{"compound": "H2Se on α-quartz SiO2(0001) with 9.7 geminal silanols per nm²", "system": "associative (non-dissociative) adsorption at 0.70 nm⁻²", "method": "r2SCAN+rVV10", "remark": "this method missed its lab check", "energy of adsorption, negative when adsorption is favorable [eV]": -0.27}